[PBEsol] OH-terminated α-cristobalite SiO2(101) with 4.9 single Si-OH groups per nm², band of the Sn-O stretch of OH bonded to Sn (the higher in wavenumber of 2 such; one mode per cell) at the reacting site before the step Sn-O-H* + HfCl4 → Sn-O-HfCl3* + HCl (earlier: SnCl4 binds at O-H and loses Cl as HCl, then H2O replaces the grafted group's Cl with OH, releasing HCl (three times)), cell covering 1.6 square nanometres (remark: not checked against measurements; rough, from few k-points): infrared intensity (per cell, summed over both in-plane directions) = 7.3 km/mol